Simulation summary

[RPA on r²SCAN's orbitals] amorphous La2Si2O7 with one added Ag atom, charge state +1, averaged over cells (remark: not checked against measurements; a learned potential made the glass; from 1 of 2 cells): migration-barrier difference from r2SCAN for moving 10 Å out of the lowest-energy site = 0.06 eV